DFT results

Crystal & Symmetry & Functional & Remark & ΔH$_{mix}$ relative to TiO$_2$ (P42/mnm) and HfO$_2$ (P42/mnm) [meV per atom] \\
\hline
HfTi3O8 & Immm & LDA & doubtful: it includes the strain energy of another functional's geometry & 18.48 \\